Compound & Symmetry & Method & Result \\
\hline
SrY3Al8 & R3m & r2SCAN meta-GGA & interband imaginary permittivity ε″ at 3 eV 14; interband imaginary permittivity ε″ at 5 eV 6.5 \\
Y3Rh2Au & P4/mmm, #123 & r2SCAN meta-GGA & interband imaginary permittivity ε″ at 3 eV 8.5; interband imaginary permittivity ε″ at 5 eV 8.8 \\
Y3Mg3AuZn2 & P-62m, #189 & r2SCAN meta-GGA & interband imaginary permittivity ε″ at 3 eV 7.9; interband imaginary permittivity ε″ at 5 eV 6.6 \\
YPt3Ga3 & R-3, #148 & r2SCAN meta-GGA & interband imaginary permittivity ε″ at 0.5 eV 19; interband imaginary permittivity ε″ at 0.75 eV 32; interband imaginary permittivity ε″ at 1 eV 23; interband imaginary permittivity ε″ at 1.25 eV 25; interband imaginary permittivity ε″ at 1.5 eV 28; interband imaginary permittivity ε″ at 2 eV 24 \\